Calculated properties

formula	case	method	remark	solute binding energy relative to a substitutional site in bulk MoSi<sub>2</sub>, negative if bound [eV]
S substitution for Mo at the (114)[1-10] symmetric tilt GB in C11b-type MoSi<sub>2</sub>	replacing Mo at the most compressed boundary site, coverage of one solute atom per 0.81 nm²	r²SCAN	not checked against measurements; the solute relaxes over 1 Å off that site	-0.64